InGeTe₃ (R-3), freestanding sheet, 2 layers / HSE06+D3 / calculated energy band gap 1.5 eV
TiNi₄P₂ (P4₂/mnm) / r2SCAN / cell volume per atom 12 Å³ per atom
CsLiSe (P2₁/m) / WC / calculated energy band gap 1.9 eV
YIrSn (Pnma) / r2SCAN+SOC / electronic density of states near the Fermi level (within about 0.4 eV) 0.514 states/eV per atom
Ti₄Ag₃AuZn₈ (I4/mmm) / PBEsol / electronic density of states near the Fermi level (within about 0.4 eV) 0.921 states/eV per atom
MgZn3S2Se2 (Pmm2) / r2SCAN / direction-averaged hole mass m_h (harmonic mean) 0.454 m0
TaSe₃ (P2₁/m) / HSE06 / electronic density of states near the Fermi level (within about 0.4 eV) 0.120 states/eV per atom
Mg3In2Ga (Cmmm) / HSEsol / calculated energy band gap 0.0 eV
BaTa₆O₁₆ (Amm2), P_{O} center (site 10 of 10), 6.25% P / r2SCAN / total spin magnetic moment of the cell 1 μB / highest spin moment of any atom 0.541 μB
In₇Sn₅ (Pmm2), Zn_{Sn} center (next to 6 In and 6 Sn), 1 in 15 / HSE06 / substitutional energy 0.1 eV
TiPt₄Pd₃Si₈ (Pm), Co_{Pt} center (site 3 of 4), 1 in 8 / r2SCAN / electronic density of states near the Fermi level (within about 0.4 eV) 0.362 states/eV per atom
NiCu₃ (R-3m) / SevenNet-l3i5 (machine-learned potential) / shear modulus (VRH average) 50.23 GPa / Hill-averaged Young's modulus 135.8 GPa / elastic constant C11 187.6 GPa / elastic constant C12 134.9 GPa / elastic constant C44 77.24 GPa / Poisson's ratio ν_H in the Hill approximation 0.352
pyrite-type PtP₂, Co_{Pt} center, 1 in 8 / r2SCAN / cell parameter a 5.685 Å / average bond length at the dopant site (6 nearest neighbors) 2.280 Å / per-atom volume change ΔV/V_0 -1.942 %
HfZrSe₃Te (C2/m), Zr_{Hf}⁰ center, 36-atom cell, from the pure elements / LDA (remark: doubtful: it includes the strain energy of another functional's geometry) / defect formation enthalpy ΔH_f -0.1 eV
Co₃Ga₂(110) (P4/mmm), 5.9 Å film / HSE03 (remark: doubtful: the cells may be in different spin or electronic states, so their differences needn't come from the stated change) / net magnetic moment μ 1.0 μB/atom
Ba₂Pd₄AuGe₃ (P-4m2), Hg_{Au} center, 1 in 4 / r2SCAN+SOC / electronic density of states near the Fermi level (within about 0.4 eV) 0.496 states/eV per atom
Fe₅Pt₂PdNi₂ (Pmmm) / PBEsol+DMFT / maximum PM-phase persistent d-shell moment 2.565 μB / largest instantaneous d-electron local moment 2.788 μB
Hf3ZrS7Te (Pm), neutral H interstitial, 24-atom cell, from the pure elements / r2SCAN+D3(BJ) / defect formation enthalpy ΔH_f 0.9 eV
WSi (P4/nmm), As_{Si} center, 1 in 16 / PBEsol / electronic density of states near the Fermi level (within about 0.4 eV) 0.288 states/eV per atom
Ru₃AuAl₄ (Pmmm), Ge_{Al} center (next to 6 Al and 8 Ru), 1 in 16 / r2SCAN / substitutional energy 1.1 eV
CdZn₄S₂Te₃ (Cm) / Stillinger-Weber (force field) / shear modulus (VRH average) 29.90 GPa / Hill-averaged Young's modulus 79.03 GPa / Poisson's ratio ν_H in the Hill approximation 0.322 / polycrystalline longitudinal sound velocity 4.637 km/s / transverse sound velocity v_t of the polycrystalline aggregate 2.378 km/s / θ_D from the mean sound velocity 268.4 K
Cs3RbPd2H4 (Amm2) / N12 / cell volume per atom 26 Å³ per atom
AlNbO₄(001) (P2/c), 12.2 Å film / HSE06 / mean nearest-neighbour distance 1.860 Å / geometric slab thickness excluding atomic radii 11.34 Å / shortest nearest-neighbor distance 1.803 Å
Pd2TeSe2S (P21) / r2SCAN / electronic density of states near the Fermi level (within about 0.4 eV) 0.340 states/eV per atom
SrPd₂As₄ (I4/mmm) / OFR2 / electronic density of states near the Fermi level (within about 0.4 eV) 0.351 states/eV per atom
CaPd2Sb (Pnma), Sr substituting for Ca, 1 in 8 / HSE06 / substitutional energy 0.0 eV
Co₃Sn₇ (Im-3m), V_{Sn}⁰ center (7-fold site), 40-atom cell / HSE06 / electronic density of states near the Fermi level (within about 0.4 eV) 0.339 states/eV per atom
Ti₃Co₂Al(110) (P4/mmm), 8.0 Å film / r2SCAN (remark: doubtful) / electronic density of states near the Fermi level (within about 0.2 eV) 0.697 states/eV per atom / spin polarization near the Fermi level 11.36 % / highest spin moment of any atom 0.913 μB
In₂GaAlTe₄(100) (C2), 17.6 Å film / WC / electron affinity (EA) 4.0 eV
Ca₂MgCu₃As₄ (P-4m2), Zn_{Cu} center (4-fold site), 1 in 12 / SevenNet-l3i5 (machine-learned potential) / substitutional energy -0.2 eV
Cd₂HgSSe₂ (I-4m2) / PET-MAD-S 1.6 (machine-learned potential) / softest optical mode frequency at q = 0 (negative if unstable) 24.95 cm^-1
AlMg₂SbO₆ (R3) / PBEsol / ε_∞ (isotropic average) 3.648 / directionally averaged long-wavelength refractive index 1.910 / linear birefringence (e-ray index minus o-ray index) 0.005